Calculated properties

r²SCAN+rVV10 predicts that the band of the O-H stretch of weakly hydrogen-bonded OH bonded to Hf and Si (mixed with the O-H stretch of hydrogen-bonded OH bonded to Si; one mode per cell) at the reacting site after the step O-HfCl3* + Me2NNH2 → O-HfCl2(NHNMe2)* + HCl (earlier: HfCl4 binds at O-H and loses Cl as HCl) on hydroxylated α-cristobalite SiO2(101) (single silanols, 4.9 OH/nm²) (1.6 nm² cell) (remark: not checked against measurements; the product may have lower forms) has an IR intensity per cell from the dynamic dipole normal to the surface of 78 km/mol.
r²SCAN+rVV10 gives the band of the bend of OH bonded to three Y (the lower in wavenumber of 2 such; one mode per cell) at the reacting site after the step O-H* + MoO2Cl2 → O-MoO2Cl* + HCl on hydroxyl-bearing (111) face of Y2O3 (bixbyite structure) with 3.1 OH per nm² in bridging sites (1.9 nm² cell) (remark: not checked against measurements; the product may have lower forms) an IR intensity per cell from the dynamic dipole normal to the surface of 1.1 km/mol.